When the Re_Ga defect in wurtzite gallium mononitride in P6₃mc (charge +2, spin 1, about C3v symmetry, nucleus: Ga with 4 N at 1.93 to 2.03 Å, 3.27 Å from the atom with the most spin, mean of 3 alike) is calculated with DD-PBE0 on HSE06 geometries (remark: the isotropic part lacks core polarization), the A_iso(⁶⁹Ga) is 30.0 MHz and the ⁶⁹Ga anisotropic hyperfine parameter b (A∥ = a + 2b) is 3.25 MHz.